Simulation summary

SnIn in No. 123 / r²SCAN (remark: doubtful: it includes the strain energy of another functional's geometry) / alloy formation energy referenced to the I4/mmm phases of indium and tin 4.188 meV per atom